Task: estimate the rev-vdW-DF2 result for the reaction Ru(chd)(CO)3* → Ru(chd)(CO)2* + CO* on Ru(10-15) precovered with 5.9 O per nm² (1.69 nm² cell, chd: 1,3-cyclohexadiene) (remark: the layer rearranges into a higher form than its reference, and a lower one may exist; the search may have missed a lower arrangement of the layer).
Answer: TS Ru···O distance (bond cleavage) 2.87 angstrom, imaginary frequency of the transition state (magnitude, rigid slab) 88 1/cm, net charge on the adsorbate at the saddle point (Bader partitioning) -0.60 e and zero-point energy contribution to the forward activation barrier -0.01 eV

Task: estimate the rev-vdW-DF2 result for the reaction Ru(acac)2(CO)2* → Ru(acac)(CO)2* + acac* on Al/Ru-terminated RuAl(110) (acac: acetylacetonate) (remark: DFT didn't follow the whole path).
Answer: TS Ru···O distance (bond cleavage) 2.59 angstrom, imaginary frequency of the transition state (magnitude, rigid slab) 76 1/cm, net charge on the adsorbate at the saddle point (Bader partitioning) -2.75 e and zero-point energy contribution to the forward activation barrier -0.02 eV